Computed values

Holes in the valence band of Pd2Ni2Ti2ZrAs4 in Pm was studied in r2SCAN with spin–orbit coupling (remark: The undoped crystal's own electrons and holes change the coefficient by 10 μV/K or more up to 10²⁰ per cm³ at 300 K, up to 10²¹ at 600 K and up to 10²¹ at 900 K, and the second set's often at heavier doping and lower temperature too. Those values, of which some even have their sign reversed, hang on the overlap, and on giving electrons and holes the same relaxation time. r2SCAN can close a real gap), where its 300 K Seebeck coefficient when doped to 1e+18 carriers per cubic centimeter equals -14 μV K⁻¹, its 300 K Seebeck coefficient when doped to 1e+19 carriers per cubic centimeter equals -13 μV K⁻¹, its 300 K Seebeck coefficient when doped to 1e+20 carriers per cubic centimeter equals -4 μV K⁻¹ and its 300 K Seebeck coefficient when doped to 1e+21 carriers per cubic centimeter equals 33 μV K⁻¹.
Within hybrid DFT (HSE06), CeLiP4O12 in C2/c is found to have an electronic dielectric constant of 2.56, a n of 1.60, a linear birefringence of 0.009, a below-gap reflectance of 0.053 and an αel of 19.0 Å³ per formula unit.
Within DFT (r2SCAN), Pt2PdMgO6 in Cmmm (temperature: 300 K) is found to have an a-axis lattice thermal conductivity of a single 100 nm grain of 12 W/(m K), a b-axis κph within one 100 nm crystallite of 9.5 W/(m K) and a κL along c in a single 100 nm grain of 20 W/(m K).
Within DFT (r2SCAN), ScIn2AlO6 in R3 is found to have a refractive index for light polarized perpendicular to the c axis of 2.055 and a n (E ∥ c) of 1.990.
Zn3O9S2 in P21/m was studied in DFT (r2SCAN) (remark: has imaginary modes), where its frequency of the most unstable phonon mode equals -39 1/cm, its highest phonon frequency ω_max equals 1301 1/cm and its frequency of the uppermost LO branch as q → 0 equals 1301 1/cm.
Within DFT (r2SCAN), ZnCu2O4 in R3m (temperature: 600 K) is found to have a heat-carrier mean free path (median) of 44 nm, a κ-weighted median phonon speed of 3.2 km/s and a τ_median of heat-conducting phonons of 11 ps.
Within DFT (r2SCAN), Li4Be3As3O12Cl in P-43n (temperature: 300 K) is found to have a heat-carrier mean free path (median) of 140 nm, a κ-weighted median phonon speed of 3.3 km/s and a τ_median of heat-conducting phonons of 36 ps.
Within DFT (r2SCAN), Ca2Cu2HfS5 in C2/m is found to have a binding energy per atom relative to free atoms (SOC included) of 4.85 eV/atom.